Calculated properties

| Compound | Functional | Calculated lower sheet's gap [eV] | Calculated upper sheet's gap [eV] |
|---|---|---|---|
| bilayer with InSe on top of PtTeSe | HSE06 with r²SCAN's spin-orbit shift | 1.13 | 2.39 |